Simulation summary

Q: What does r2SCAN with independent particles and HSE06's gap, at 589 nm give for Ga2Se5 [I4/m, No. 87]?
A: The birefringence at 589 nm (if below the direct band gap) is 1.333 and the real part of the refractive index at 589 nm (provided the direct gap exceeds the photon energy) is 3.95.

Task: estimate the r²SCAN result for Be6Ni2Si [I41/amd, No. 141].
Answer: atomic volume 8.5 Å^3/atom

Q: What does r²SCAN give for BeSiO3 [Ibam, No. 72]?
A: The bulk modulus K is 92 GPa.

Q: What does r2SCAN+rVV10 give for SbTe3 [Im-3m, No. 229]?
A: The transport spin polarization (negative if minority spins dominate) is 0.00 %, the √⟨v_F²⟩ is 13.73 10⁵ m/s, the min. plasma freq. over all directions is 9.39 eV, the resistivity–mean free path product is 8.0 10⁻¹⁶ Ω m², the resistivity × electron MFP, best axis is 8.0 10⁻¹⁶ Ω m² and the highest ρλ among the transport axes is 8.0 10⁻¹⁶ Ω m².

Q: What does anisotropic Eliashberg theory in r2SCAN give for Sc2NbMo2C4H [R3m, No. 160] (spin-orbit: if heavy)?
A: The T_c (anisotropic Eliashberg, r2SCAN, any SOC correction included) is 9.1 K.

Q: What does r2SCAN+U give for K2Hg3NiO6 [R-3]?
A: The atomic volume is 17.0 Å^3/atom.

Q: What does r²SCAN give for TaMgCaN3 [Cc, No. 9] (carriers: electrons, per-atom: 0.02)?
A: The r2SCAN superconducting T_c for n-type doping of 0.02 electrons/atom is 14.7 K, the r2SCAN superconducting transition temperature from anisotropic theory with 0.02 added electrons per atom is 16.6 K, the λ (r2SCAN, electron doping of 0.02 e/atom) is 0.93 and the logarithmic average phonon frequency ω_log at a doping of 0.02 electrons per atom in r2SCAN is 21.7 meV.

Q: What does r2SCAN+rVV10 give for Ag3Ru4Te8SBr [P21]?
A: The density ρ is 8.03 g cm⁻³, the E_hull (compound itself excluded from the hull) is 57 meV/atom and the crystal binding energy relative to isolated atoms is 3.91 eV atom⁻¹.

Task: estimate the r²SCAN result for Zr4Si7 [P-4m2, No. 115].
Answer: r2SCAN square-wire resistivity ρ (w = 8 nm, T = 300 K) 45.9 uOhm cm

Q: What does r²SCAN give for the (221) face of MoNb [Pm-3m, No. 221]?
A: The surface energy per unit area is 3.02 J/m^2.

Q: What does r²SCAN give for Re2Mo4PbSe2S6 [P-1, No. 2]?
A: The heat of formation is -0.74 eV atom⁻¹.

Q: What does an independent-particle absorption spectrum (r2SCAN+rVV10, shifted to HSE06's gap) give for AlGaTe5 [Cm, No. 8] (remark: by direct transitions alone, 0.47 eV above the indirect gap)?
A: The E(α = 1 μm⁻¹) is 1.53 eV.

Task: estimate the r²SCAN result for VZnO3 [Cc, No. 9].
Answer: bulk modulus K 163 GPa

Q: What does rev-vdW-DF2 give for Ca4BiO3 [P63/mmc]?
A: The heat of formation is -2.47 eV atom⁻¹.

Task: estimate the r2SCAN+rVV10 result for the (0001) surface of (SF3)(BF4) [R3] (remark: may be polar).
Answer: surface energy per unit area 0.32 J/m^2

Task: estimate the HSE06 result for Ta2Ba2O7 [Cmcm, No. 63].
Answer: magnetic moment 0.00 μB per atom

Task: estimate the r²SCAN result for CrAgP2S6 [P-31c, No. 163] (remark: the magnetic order is undecided).
Answer: maximum local magnetic moment 2.84 μB, magnetization 0.00 T and energy change from FM to the most stable non-FM ordering 0.0 meV per magnetic atom

Task: estimate the Boltzmann equation in PET-MAD, on a structure that the potential relaxed and DFT didn't result for MgPdO2 [P42/mmc] (temperature: 300, grain: 20).
Answer: mean phonon thermal conductivity κ_ph at 300 K and 20 nm grain size from the Boltzmann transport equation with a machine-learned interatomic potential 12.25 W m⁻¹ K⁻¹

Task: estimate the r²SCAN result for the (100) face of NbSrO3 [Imma, No. 74].
Answer: electron work function 3.57 eV

Q: What does r²SCAN give for YLuKSbO6 [C2, No. 5]?
A: The atomic volume is 15.9 Å^3/atom.

Q: What does HSE06 give for tellurantimony (Sb2Te3) (remark: without spin-orbit coupling)?
A: The theoretical bandgap is 0.48 eV.
Measurements on it find a band gap of 0.3 eV (rhombohedral).

Task: estimate the r²SCAN result for the (201) face of ordered Ga0.25Al0.75As [P-4m2, No. 115] (remark: may be polar).
Answer: surface energy per unit area 1.00 J/m^2

Task: estimate the r2SCAN, at 0 K, by one route result for Bi2Rb3SbF12 [Pna21, No. 33].
Answer: spontaneous polarization 41.1 μC/cm2

Task: estimate the r2SCAN+U result for AlTiSiO5 [Pnma].
Answer: density ρ 3.29 g cm⁻³ and E_hull (compound itself excluded from the hull) 26 meV/atom